DFT results

Formula	Space group	System	Method	Remark	Result
one Mo atom on free-standing monolayer 1H-MoS2 with O in place of one S of the upper face	-	where it lands from above, in a periodic sheet of 81 atoms	HSE06+rVV10 on r²SCAN+rVV10 geometries	-	highest occupied level relative to vacuum on the atom side -5.07 eV; lowest unoccupied molecular orbital (LUMO) energy with respect to the vacuum on the atom's side of the sheet -4.13 eV
HNEt2 adsorbed on bare Ir(111)	-	not dissociated, surface concentration 0.98E14 cm-2	r²SCAN+rVV10	this method missed its lab check	adsorption energy (negative if bound) -1.77 eV
aqueous cleavage of the Ge-O bond of GeH2(GeH3)-OH (a cluster model of germanium) by HF with H3O⁺	-	3 additional explicit water molecules, 1 M preassociated etchant, associative pathway	LC-ωPBE-D3(BJ)/SMD//B3LYP-D4	this method missed its lab check; rough, as its top isn't a saddle	ΔG‡ at 25 °C (maximum rise in G from the reactants or any prior minimum) 16.5 kJ mol⁻¹; log10(k_Eyring/s⁻¹) per bond at 25 °C with 1 mol/L pre-associated etchant 9.9
an isolated pair of neutral C and Pt atoms	-	lowest electronic state found, classical scattering by the repulsive part of the potential, by centre-of-mass energy	scalar-relativistic CCSD(T)	not checked against measurements	transport cross-section σ_tr at E = 100 eV 2.57 Å²; transport cross-section σ_tr at E = 300 eV 1.62 Å²; transport cross-section σ_tr at E = 1000 eV 0.825 Å²; transport cross-section σ_tr at E = 3000 eV 0.386 Å²
cerium-doped tetragonal-phase Hf0.5Zr0.5O2 (P42/nmc), doping level 6.25% of cation sites	-	lattice-matched to the polar phase's (111) plane under -1% biaxial strain, own minimum-energy orientation, cation disorder from a single Hf15Zr15Ce2O64 SQS	LDA	the same calculation in r2SCAN+rVV10 missed its lab check; functionals disagree widely	tr(ε^S)/3 (static, relative) 46.3; out-of-plane static permittivity at fixed strain, fourfold axis about 55° from the film normal 57.9; lowest principal static dielectric constant at constant strain 21.2; middle eigenvalue of the static dielectric tensor at fixed strain 42.3; largest principal low-frequency dielectric constant, clamped (fixed strain) 75.4
non-crystalline Al2O3 layer over a non-crystalline InGaZn4O7 underlayer	-	Al atom (bonded to 4 O at 1.70 to 1.79 Å; 5.5 Å into the amorphous Al2O3 from the interface) in a stack	HSE06	one small model of the interface	q_Al (IAO, ground state) 1.37 e
an N vacancy with added Cl near the interface of SiO2 on Si3N4	-	1.1 Å into the amorphous SiO2 from interface 1	HSE06	one site in one model; shallow levels aren't counted	stable charge state at the VBM of amorphous Si3N4 2 e
BN	F-43m	H on N's site, charge +2, no free-carrier scattering, 1e20 defects/cm³	HSE06 (partly with r²SCAN force constants) + T-matrix and Boltzmann transport	the same calculation in r2SCAN missed its lab check on dopants that give free carriers; the defect's scattering is probably a little low; from a small supercell, whose images affect the defect strongly; rough, as a distortion around the defect is nearly unstable	lattice thermal conductivity reduction at room temperature 58 %; defect contribution to the thermal resistivity at room temperature 1.6 m K/kW
SiF3I* → SiF3* + I* on the Mo/Si-terminated (110) surface of tetragonal MoSi2	-	-	rev-vdW-DF2	DFT didn't follow the whole path	d(Si–I) at the transition state for the bond being cleaved 2.56 angstrom; TS imaginary mode frequency with a frozen slab (absolute value) 67 1/cm; net charge on the adsorbate at the saddle point (Bader partitioning) -0.19 e; zero-point energy correction to the forward activation energy -0.02 eV
SiO2 on Si(111)	-	Si dangling bond (backed by three Si, a centre of the Pb family) near the interface, in the silicon, 1.1 Å away from interface 1	TASK	one site in one model; one charge is only metastable; the same calculation in HSE06 failed its lab check	thermodynamic charge-state transition energy (+1/0) from the top of the silicon valence band -0.14 eV
gas-phase dissociative ionization e⁻ + AlMe2(O2CH) → AlMe(O2CH) + CH3⁺ + 2 e⁻	-	-	PBE0-D3(BJ)//ωB97X-D3(BJ)	not checked against measurements	thermochemical reaction threshold ΔE(0 K) 13.54 eV
MnP-type tungsten phosphide	-	at the r2SCAN equilibrium geometry, lattice constants ordered b < a < c	LAK	-	mean Fermi velocity v_F 4.87 ×10⁵ m/s
initially clean diamond(100)-(2×1) with symmetric dimers after adsorption of 23.7 H atoms per nm²	-	reaction 1/2 H2(g) → H(surface), 1.01 nm² supercell	HSE06//r²SCAN+rVV10	r2SCAN+rVV10 missed its lab check on metals; a rebuilt layer, which a real surface needn't reach; r2SCAN+rVV10's magnetism here may be an artefact	avg. reaction energy, zero to current coverage -1.36 eV; mean ΔE_rxn from 19.8 nm⁻² up to this coverage -0.19 eV
slab model of the orthorhombic Pca21 Hf0.5Zr0.5O2 (001) surface (free-standing, 3 cation layers)	-	polar along c, Hf and Zr ordered in alternate layers, positive face with 2 adsorbed H2O minus 1 H⁺, negative face with 2 adsorbed H2O plus 1 H⁺, all per 26 Å²	r²SCAN+rVV10	not checked against measurements	average cation Bader charge in cation layer 1 (counted from the positive polar surface) 2.68 e; average cation Bader charge in cation layer 2 (counted from the positive polar surface) 2.67 e; average cation Bader charge in cation layer 3 (counted from the positive polar surface) 2.68 e
Co at the coincidence heterointerface of Rh(111) on Si-terminated 3C-SiC(111)	-	0.75 nm² of interface per solute atom, surface cell ratio 4:3, relative rotation 30°, residual SiC strain 0.7% / 0.7%	GGA-PBEsol	not checked against measurements; an idealized interface, with no sites tried inside the SiC	min E_seg vs. substitutional solute in bulk Rh (E_seg < 0: segregation favored) 0.02 eV
N-doped amorphous Ga-Zn-O (one N_O, Ga:Zn = 1:1)	-	in place of an O atom that was bonded to Ga at 1.92 and 1.96 Å and Zn at 2.00 and 2.21 Å, Fermi level at the bottom of the conduction band, with 1/2 N2 and 1/2 O2 as references	r²SCAN	a learned potential made the glass; not checked against measurements, and a related check on crystals missed; one site in one model; the holes would rather be in the valence band	E_form, charge state +1 6.54 eV
AlN(0001), with NH2 on three in four of the top Al atoms and NH3 on the rest	-	reaction N-H* + MoOF4 → N-MoOF3* + HF, 1.00 nm² cell	HSE06-D3(BJ)//r²SCAN+rVV10	r2SCAN+rVV10 missed its lab check on barriers; an unconfirmed saddle; includes a surface proton's move; other bonds change too; the polar slab has an unscreened field; the saddle may be that of another motion	E_a from the adsorbed state 0.61 eV
amorphous In-Ga-Zn oxide (In:Ga:Zn = 3:1:2)	-	O atom (bonded to 2 In and 1 Zn; 3.36 Å from the defect) at interstitial H (charge -1; as H on metal; nearest metals Ga at 1.7 Å, In at 1.9 Å, Zn at 2.2 Å, Ga at 3.0 Å and In at 3.4 Å)	LAK on r²SCAN geometries	such values missed their lab check; a learned potential made the glass; the structure isn't a minimum in HSE06; usually not the lowest form at this charge	¹⁷O quadrupole coupling C_Q (eQV_zz/h) 3.99 MHz
slab model of the orthorhombic Pca21 ZrO2 (101) surface (free-standing, 8 cation layers)	-	polar c axis, 1 O replaced by 2 F apiece on each surface per 37 Å² cell, faces labeled by the as-cut polarization	r²SCAN+rVV10	not checked against measurements; the film left that phase as it relaxed, and what it became depends on the search	average cation Bader charge in cation layer 7 (counted from the positive polar surface) 2.68 e; average cation Bader charge in cation layer 8 (counted from the positive polar surface) 2.68 e
InP	F-43m	Y on In's site at the coherent twin boundary on (111), a rotation twin, charge 0	PBEsol on rescaled r²SCAN geometries (VASP)	not checked against measurements	ΔE_seg (site adjacent to the fault plane, nearest position, negative = segregation favored) -0.049 eV; minimum segregation energy among sites near the fault, negative if attractive -0.048 eV
Ru(0001), with a full layer of H in fcc hollows	-	N atom (bonded to 2 C and Zr; one of 3 alike) of intact adsorbed Zr(NMe2)4, coverage 0.99 per nm²	PBEsol ΔSCF on r²SCAN+rVV10 geometries	its lab check passed, but had no case like this; partly dissociated, with a bond stretched by over 18%; a bond of the surface opens; the hole is probably overscreened in this small cell; a charge-transfer final state, so the main line may lie higher	N 1s XPS peak position on a Fermi-referenced binding-energy scale calibrated with one measured line 397.73 eV
amorphous InGaZnO4 of low density (5.24 g/cm³)	-	O atom (bonded to 1 In and 2 Ga; 3.76 Å from the defect) at interstitial H (charge -1; as a hydroxyl; nearest metals Zn at 2.4 Å, Zn at 2.4 Å, Ga at 2.6 Å, In at 2.9 Å and In at 3.5 Å)	LAK on r²SCAN geometries	such values missed their lab check; a learned potential made the glass; it may ionize in a larger cell; metals trap two of the electrons, and in HSE06 such forms are almost never as stable as charge +1	¹⁷O quadrupole coupling C_Q (eQV_zz/h) 4.58 MHz
Co (0001), bare	-	reaction Hf(NO3)4 → HfN4O12* (with its ring open), surface cell area 0.84 nm²	optB88-vdW//r²SCAN+rVV10	r2SCAN+rVV10 missed its lab check on barriers; a lower path may exist; a lower, reacted state exists	E_a from the adsorbed state -0.02 eV
TiO2 anatase	-	(001) thin film, -1% in-plane biaxial strain, I41/amd, ideal anatase cell setting with a ≤ b	GGA-PBEsol	not checked against measurements	length of lattice vector a 3.732 angstrom; unit cell parameter b 3.732 angstrom; cell parameter along the c axis 9.706 angstrom; unit-cell volume per formula unit (V/Z) 33.80 Å³
Ti–ligand bond scission in Ti(CH3CH(CH2)CH3)I3* giving TiI3* + CH3CH(CH2)CH3* over Al-terminated Al3Ti(110)	-	-	r²SCAN+rVV10//rev-vdW-DF2	the same calculation in rev-vdW-DF2 missed its lab check; may include the slab's own magnetism; the program warned about an electronic state	E_a from the adsorbed reactant 0.42 eV
amorphous AlOF	-	reaction AlH* + F* + SiH4(g) → AlH2* + SiH3F(g) at a top Al atom (originally bonded to 4 F and 2 O), reconstructed surface, 1.39 nm² cell	ωB97M-V//r²SCAN+rVV10	not checked against measurements; a state may be metastable; one site of one small amorphous model	ΔE_uptake of the ligand 1.05 eV
bare Si(100) in the p(2×2) buckled-dimer reconstruction	-	surface Si atom (bonded to 3 Si, and to N of the adsorbate; 0.3 Å below the adsorbate-free surface's top heavy atom) beside reacted SiH(NMe2)3 (split into C4H13N2Si (on Si) and C2H6N (on Si)), coverage = 0.85/nm2	r²SCAN+rVV10	other products may be lower	minimum Si–Si bond length 2.35 angstrom; longest Si–Si bond length 2.41 angstrom; r(Si_surf–N_ads) 1.74 angstrom
P21/c ZrO2 with 3.12% of the cations replaced by Mg, charge-balanced by O vacancies at 1.56% site concentration	-	lattice-matched to the polar phase's (001) plane under +3% biaxial strain, own minimum-energy orientation, cation disorder from a single Zr31MgO63 SQS	r²SCAN+rVV10	not checked against measurements	tr(ε^S)/3 (static, relative) 19.7; static relative permittivity perpendicular to the film, strain fixed, long and twofold axes in-plane 21.3; one third of the trace of the optical dielectric tensor 4.79; lowest principal static dielectric constant at constant strain 16.9; middle eigenvalue of the static dielectric tensor at fixed strain 20.7; largest principal low-frequency dielectric constant, clamped (fixed strain) 21.4
copper dialuminide (CuAl2)	I4/mcm	P_{i}, ground-state site, P source: PH3, by-product: H2	RPBE on rescaled r²SCAN geometries	not checked against measurements	solution energy without ZPE correction 0.98 eV; ΔE_sol (with r2SCAN ZPE correction) 0.81 eV
amorphous SiO2 with 4.1×10¹⁴ OH/cm²	-	reaction [C5H13O2Si]* + Mo(cht)(CO)3 → [C5H13O2Si]Mo(cht)(CO)2* + CO (Mo(cht)(CO)3 = tricarbonyl(cycloheptatriene)molybdenum) at a full inhibitor layer of trimethoxy(propyl)silane (bound by Si(nPr)(OMe)3 + H* → SiC5H13O2* + CH4O; 2.8 per nm²), less one molecule per cell,, surface cell area 1.45 nm²	r²SCAN+rVV10	not checked against measurements; one patch of a glass that a learned potential made; the slab has a lower form	reaction energy from the separated reactants to the adsorbed products 0.72 eV; reaction energy including product desorption, relative to the separated reactants 0.84 eV
H/Ge(110) at a coverage of one H on every top-layer Ge atom	-	etch step (*Ge)(*GeH)2GeH + HF(g) + H2O(g) → (*Ge)(*GeH)2GeF + H2(g) + H2O(g) (HF replacing H, with H2O as the proton's relay), cell area 1.36 nm²	r²SCAN+rVV10	-	Ge–F distance of the newly created bond at the product geometry 1.78 angstrom
In-doped rocksalt AlN with 16.7% of the cation sites substituted	-	fully relaxed, single Al40In8N48 SQS	LDA	the same calculation in r2SCAN+rVV10 missed its lab check	energy relative to the wurtzite phase 401.5 meV per formula unit